First-principles data

| compound | symmetry | case | functional | remark | result | expt. |
|---|---|---|---|---|---|---|
| Si(100)-(2×1) with one OH and one H coadsorbed on each dimer in a non-alternating arrangement along the row | - | C atom (bonded to 3 H and Al; one of 3 alike) of intact adsorbed AlMe3, adsorbed at an areal density of 0.85/nm² | r2SCAN on r2SCAN+rVV10 geometries | at best metastable, as a reacted form is lower | C Bader charge (ground state) -0.72 e; q_Bader(C) with the core hole (hole charge included) -1.36 e; Bader electrons gained by the adsorbate upon core-hole creation (overestimates the charge transfer) 0.08; highest minus lowest initial-state C 1s core-level shift (CLS) among like atoms 0.31 eV | - |
| tetragonal strontium palladium arsenide SrPd₂As₂ | I4/mmm | r²SCAN geometry | HSE06 + Boltzmann transport with a constant relaxation time | the same calculation in r2SCAN missed its lab check on Hall coefficients for a constant mean free path; a component's sign depends on the scattering that is assumed | initial slope dρ_H/dB of the ordinary Hall resistivity for B ∥ a at 295 K (negative if electron-like) -0.133 ×10⁻¹⁰ m³/C; normal Hall coefficient at 295 K in a weak magnetic field parallel to c (negative for n-type conduction) -0.666 ×10⁻¹⁰ m³/C; ordinary ⟨R_H⟩ (295 K, B → 0, orientation average) -0.310 ×10⁻¹⁰ m³/C | - |
| gas-phase bond fission of ZrCl₄ yielding ZrCl₃ + Cl | - | - | r2SCAN-D4//ωB97X-D3(BJ) | not checked against measurements | bond dissociation energy at 0 K 4.94 eV | - |
| the gas-phase dissociative electron attachment e⁻ + SbMe → Sb⁻ + CH3 | - | - | PBE0-D3(BJ)//ωB97X-D3(BJ) | not checked against measurements | thermochemical reaction threshold ΔE(0 K) 1.06 eV | - |
| low-density a-InGaZnO₄ model with ρ = 4.75 g·cm⁻³ | - | O atom (neighbours Ga at 1.80 Å (which has 4 O), In at 2.17 Å (5 O), In at 2.29 Å (5 O)), pristine, quenched model 6 | HSE06 ΔSCF on r2SCAN geometries | not checked against measurements; a learned potential made the glass | O 1s binding energy relative to the average for oxygen in the defect-free film -0.35 eV | - |
| H interstitial near the Al₂O₃/GaN(0001) interface | - | depth 4.6 Å in amorphous Al₂O₃ from interface 2 (N-polar (0001̄) GaN/a-Al₂O₃), q = +1: bonded to 1 O, q = -1: bonded to 1 Al | HISS | one site in one model; its depth differs with its charge; the same calculation in HSE06 missed its lab check | Hubbard U of the defect level, U_eff, with q = 0 as the middle charge state -3.61 eV | - |
| gas-phase reaction TiCp(OtBu)3 → TiCp(OH)(OtBu)2 + Me2C=CH2 | - | - | ωB97M(2)//PBE0-D3(BJ) | not checked against measurements | reaction enthalpy at 298 K 80.6 kJ/mol | - |
| amorphous Al2O3 with 7.2 OH per nm² | - | reaction O-H* + SiH4 → O-SiH3* + H2, 1.11 nm² cell, gas at 10 Pa | transition-state theory on ωB97M-V//r2SCAN+rVV10 | r2SCAN+rVV10 missed its lab check on sticking probabilities; a higher saddle may lie on the way; an unconfirmed saddle; an upper limit; from a constrained structure, not a true saddle; includes a surface proton's move; one patch of a glass that a learned potential made; other bonds change too; the slab has a lower form | Arrhenius parameter E_a for the rate constant from the adsorbed state at 250 °C 0.93 eV; log10 of the rate constant from the adsorbed state in s⁻¹ at 250 °C 2.6 | - |
| hexagonal Ru | P6₃/mmc | (202̄3) surface, non-reconstructed, misoriented from (101̄1), terraces capped by a narrowly spaced plane pair, second most energetically favorable edge termination at the PBEsol level, its lowest-coordination site being Ru with 7 nearest neighbors | GGA-PBEsol | not checked against measurements | work function φ 4.81 eV | Ru (hexagonal close packed, P63/mmc): work function 4.71 eV |
| cubic Y₂O₃ | - | O monovacancy (VO), charge +1, spin 1/2, about C1 symmetry, nucleus: O with 4 Y at 2.21 to 2.37 Å, 2.21 Å from the atom with the most spin | r2SCAN on HSE06 geometries | - | electric quadrupole interaction constant eQV_zz/h of O-17 0.93 MHz; atomic spin population (Voronoi partitioning) 0.049 electrons | - |
| antipolar o-Hf₀.₅Zr₀.₅O₂ (Pbca) with 6.25% La cation substitution compensated by 1.56% vacancies on the O sublattice | - | -2% biaxial strain relative to the polar phase's (001) plane, lowest-energy orientation for this phase, one Hf₁₅Zr₁₅La₂O₆₃ SQS cell | r²SCAN | not checked against measurements | ΔE relative to the polar Pca2_1 film -33.1 meV per formula unit | - |
| clean Si(001)-(2×1) | - | reaction AsH3(g) → AsH2* + H* (dissociative adsorption; AsH2 goes to the Si atom and H to the P atom) at the two atoms of one dimer (bare Si and bare P), 2.36 nm² supercell | r2SCAN+rVV10 | - | d_As-Si (new bond, final state) 2.38 Å; d_H-P (new bond, final state) 1.42 Å | - |
| amorphous Al₂O₃ layer between (001)-oriented TiN electrodes | - | model's 8 O atoms bonded to four Al in the amorphous Al2O3 in a stack | PBEsol on r2SCAN geometries | atoms' shifts narrowly missed their lab check; one small model of the interface; the stack has a lower, rebuilt form; the shift's zero is unsure by a few tenths of an eV | mean O 1s initial-state CLS with respect to the average line position 3–5.5 Å from the metal in a-Al₂O₃ 0.29 eV; lowest O 1s binding energy shift in the initial-state approximation, relative to the average binding energy in amorphous Al₂O₃ at 3–5.5 Å from the metal -0.16 eV; highest O 1s binding energy shift in the initial-state approximation, relative to the average binding energy in amorphous Al₂O₃ at 3–5.5 Å from the metal 0.84 eV | - |
| tetragonal (P42/nmc) HfO2 with Gd on 3.12% of the cation sites and Nb on 3.12% of the cation sites | - | stress-free, one quasi-random Hf30GdNbO64 cell | LDA | not checked against measurements; 4f levels left out | theoretical band gap E_g (counting any defect levels) 3.36 eV | - |
| gaseous IrH2F2⁺ | - | triplet, rearranged, cation of: difluorodihydridoiridium | ωB97X-D3(BJ) | - | lowest Hirshfeld spin population on a single H atom -0.01; highest H Hirshfeld spin population 0.00; lowest Hirshfeld spin population on a single F atom 0.03; highest F Hirshfeld spin population 0.21 | - |
| hydrogen transfer from adsorbed CH₃OH to the N-terminated ε-TaN(101̄1) surface to form adsorbed CH₃O | - | - | r2SCAN+rVV10//rev-vdW-DF2 | the same calculation in rev-vdW-DF2 missed its lab check | activation energy (E_a) relative to the adsorbed reactant state 0.19 eV; TS energy vs. gas-phase reactant -1.47 eV | - |
| cleavage of the Ga–O bond by HCl in water for the GaF₂(H₂O)-OGa(OH)₂(H₂O) cluster model of Ga₂O₃ | - | explicit solvation by 3 extra waters, 1 molar etchant in preassociated form, bond from metal to entering group formed first | ωB97M-V/SMD//B3LYP-D4 | this method missed its lab check; includes the metal's uptake of water; the metal may hold too few waters; forms with a further bridge, which can be much lower, were left out | reactant-complex free energy at 25 °C, referenced to the free reactants -44.8 kJ/mol; G(TS1) − G(separated reactants) for Ga–Cl formation at 25 °C -2.9 kJ/mol; G(intermediate) − G(separated reactants) at 25 °C (bond intact, new non-aqua ligand on the metal) -48.3 kJ/mol; G_rel(TS2) at 25 °C (Ga–O bond rupture, isolated reactants = 0) -21.1 kJ/mol; ΔG of the product complex vs. separated reactants (25 °C) -33.7 kJ/mol | - |
| an isolated pair of neutral Na and Ag atoms | - | lowest electronic state found, spin-unrestricted | scalar-relativistic r2SCAN | - | expectation value of S² at a separation of 0.5 Å 2.08; expectation value of S² at a separation of 0.6 Å 2.02; expectation value of S² at a separation of 0.7 Å 2.07; expectation value of S² at a separation of 0.8 Å 2.05; expectation value of S² at a separation of 0.9 Å 2.02; expectation value of S² at a separation of 1 Å 2.00 | - |
| CaIn | Pm-3m | r2SCAN structure | r2SCAN + SOC | the lattice has imaginary phonons at 295 K in one or more functionals | average Fermi velocity 10.2 ×10⁵ m/s | - |
| gas-phase reaction Hacac → CH3C(O)CHCCH2 + H2O | - | Hacac: acetylacetone (enol) | r2SCAN-D4//PBE0-D3(BJ) | not checked against measurements | reaction enthalpy at 298 K 184.4 kJ/mol | - |
| O vacancy near the interface between monoclinic HfO₂(001) and amorphous SiO₂, HfO₂ on top | - | 2.2 Å into the amorphous SiO2 from interface 1, total charge +1, reaction: among the atoms of Si-H-Si, a step that breaks Hf-O, Hf-O, Si-O, Si-O and Si-H and forms Si-Si and O-H | HISS | one path at one site in one model; may include a change elsewhere in the stack; the products have a lower arrangement; not checked against measurements | reaction energy 2.44 eV | - |
| cubic Al | Fm3̄m | H-S pair, with H interstitial and S substituting off-center for Al,, 108-site supercell, pair separation 4.40 Å, 1 common host neighbor, H coordinated by 4 Al and S by 4 Al | r²SCAN | - | distance of the sulfur atom from its nominal lattice position 0.67 Å | - |
| bare W(110) | - | reaction Ta(NMe2)5 → Ta(NMe2)4* + NMe2* (Ta(NMe2)5 = pentakis(dimethylamido)tantalum) at a full inhibitor layer of bis(dimethylamino)dimethylsilane (bound by SiMe2(NMe2)2 → SiC4H12N* + C2H6N*; 1.3 per nm²), 1.48 nm² cell | optB88-vdW//r2SCAN+rVV10 | not checked against measurements; a product has no bond to the surface, and might desorb; the inhibitors move aside, over an unknown barrier | energy of the adsorbed products relative to the separated reactants 0.50 eV | - |
| amorphous SiO2 with 4.1 OH per nm² | - | tetrakis(dimethylamido)hafnium adsorbed on a full inhibitor layer of bis(dimethylamino)dimethylsilane (bound by SiMe2(NMe2)2 + H* → SiC4H12N* + C2H7N; 2.1 per nm²), 1.45 nm² cell, gas at 10 Pa | transition-state theory on ωB97M-V//r2SCAN+rVV10 | not checked against measurements; one patch of a glass that a learned potential made; the slab has a lower form; with estimated vibrations | log10 of the fractional coverage of physisorbed or chemisorbed intact molecules in equilibrium with the gas at 250 °C, not counting reactions -7.9 | - |
| unimolecular gas-phase decomposition of C₂F₅I to CF₂I + CF₃ | - | parent molecule: pentafluoroiodoethane | PBE0-D3(BJ)//ωB97X-D3(BJ) | not checked against measurements | bond dissociation energy at 0 K 3.62 eV | - |
| GeCl4 adsorbed on bare C54-TiSi2(001) | - | coverage 0.64 per nm², reacted: split into Ge (on Si) and 4 × Cl (on Ti), 4 Ge-Cl bonds opened | optB88-vdW | the thin slab distorts; the surface is metastable, as it has a lower form | d_min(Cl_ads-Ti_surf) 2.26 Å | - |
| thermal ALD of Ir on Ir(111) using Ir(CH₂CHCH₂)₃ and NH₃ | - | doses: 10 Pa for 2 s then 100 Pa for 10 s, with 5 s purges | a mean-field microkinetic model on rev-vdW-DF2 (worse than guessing on published processes) | this model missed its lab check; the precursor already loosens a ligand as it lands; the model has no sink for the precursor's carbon, so any that stays limits growth; rests on which adsorbates are assumed to crowd each other; the precursor may go on decomposing, so the real window may end far lower; the film may be impure; near this end, growth that counts as self-limited may still rise with the dose | ALD window start temperature (temperature scan 50 to 400 °C) 350 °C | - |
| freestanding nanosheet of polar Pmn2_1-phase HfO₂ with (110) faces and 8 cation layers | - | clean slab, indexed to a 3.4 × 5.1 × 3.8 Å bulk cell | r2SCAN+rVV10 | not checked against measurements | mid-film polar off-centering as a proportion of bulk, measured along the bulk off-centering direction 101 %; size of the in-plane polar shift between the cation and anion sublattices in the middle of the film 0.317 Å; abs. OOP polar displacement, cations vs. anions, film center 0.000 Å | - |
| beta-Si₃N₄ | - | Na at the Si position (NaSi), q = -3, w/o free-carrier scattering, directional avg. | PBEsol (partly with r2SCAN force constants) + T-matrix and Boltzmann transport | the same calculation in r2SCAN missed its lab check on dopants that give free carriers; the defect's scattering is probably a little low; this method makes the pure crystal's conductivity far too high | lattice heat conductivity for 1 × 10¹⁷ defects per cubic centimetre at 300 K 162 W m⁻¹ K⁻¹; lattice thermal conductivity (LTC) with 1 × 10^18 defects/cm^3 at T = 300 K 156 W m⁻¹ K⁻¹; k_L (300 K, defect conc. 1e19 cm⁻³) 118 W m⁻¹ K⁻¹; lattice contribution to the thermal conductivity at 300 K with 1 × 10²⁰ defects per cm³ 51.2 W m⁻¹ K⁻¹ | - |
| amorphous In-Ga-Zn-O (In:Ga:Zn = 1:1:2) | - | O atom (bonded to 1 Ga and 2 Zn; to 1 Ga and 3 Zn without the defect; 2.73 Å from the defect) at an O vacancy holding one H (charge +1; as H on metal; the missing O was bonded to 1 Ga and 2 Zn; nearest metals Zn at 1.7 Å, Zn at 1.8 Å, Ga at 2.6 Å, Zn at 3.1 Å and Ga at 3.2 Å) | r²SCAN | such values missed their lab check; a learned potential made the glass | NQCC C_Q for ¹⁷O -2.99 MHz; electric field gradient asymmetry parameter 0.77 | - |
| one ruthenium atom on an unsupported, defect-free monolayer of 1T-PtSe₂ | - | initial adsorption site, periodic layer of 48 atoms per supercell | HSE06+rVV10 on r2SCAN+rVV10 geometries | - | highest occupied molecular orbital (HOMO) energy with respect to the vacuum on the atom's side of the sheet -5.31 eV; bottom empty electronic level, measured from the vacuum level on the side where the atom sits -4.36 eV | - |
| B-Ta₂O₅ | - | Ir at the Ta position (IrTa) | r2SCAN with HSE06 band edges | spin-orbit coupling matters here, and is left out; less sure for a partly filled d or f shell; the host's gap is unsure | E(3+/2+) - E_VBM 0.73 eV; E_CBM - E(3+/2+) 4.01 eV; E(2+/+) - E_VBM 1.00 eV; E_CBM - E(2+/+) 3.74 eV; E(+/0) - E_VBM 1.83 eV; E_CBM - E(+/0) 2.91 eV | - |